Calculated properties

crystal & symmetry & case & functional & longitudinal modulus (at small strain) [GPa] \\
\hline
zinc(II) oxide & P6₃mc & hexagonal wurtzite, one-dimensional strain perpendicular to (112̄0), lateral cell dimensions kept constant & DFT (r2SCAN) & 212 \\